When the reaction Mo(N(CH3)2)4* → Mo(CH3NCH2)(N(CH3)2)3* + H* on Mo(110) precovered with 9.1 CO per nm² (1.75 nm² cell) is calculated with RPBE//rev-vdW-DF2, the energy barrier for the surface reaction from the adsorbed initial state is 0.52 eV.
When polar Pca2₁ ZrO2 containing Tb on 12.5% of cation sites together with compensating O-site vacancies on 3.12% of O sites (unstressed, one Zr28Tb4O62 special quasi-random structure, single-domain, long axis labelled 1, positive 3 along the polarization relative to the fluorite parent phase) is calculated with HSE06 (remark: not checked against measurements; a more distorted form of the stress-free polar phase is lower), the C44 is 72 GPa, the C55 is 62 GPa and the C66 is 95 GPa.
We ran TASK on an O vacancy with 2 N in place of 2 O beside it near the interface of Al2O3 on As-terminated In0.5Ga0.5As(001) (located 1.0 Å into the amorphous Al2O3 film from interface 1, the upper As-terminated (001) In0.5Ga0.5As surface) (remark: one site in one model; a metastable level in HSE06; includes a wider rearrangement of the stack; the same calculation in HSE06 missed its lab check) and found that its Et − Ev (-1/-2), In0.5Ga0.5As is 0.29 eV.
When an F atom (bonded to 3 In of the surface) of reacted ClF3 (split into ClF2 (on In and O) and F (on In)) on pristine bixbyite-type In2O3(111) (surface concentration Γ = 0.56 nm⁻²) is calculated with PBEsol ΔSCF on r2SCAN+rVV10 geometries (remark: its lab check passed, but had no case like this; other products may be lower), the BE(F 1s) relative to E_vac of the surface prior to adsorption (single-line experimental calibration) is 689.57 eV.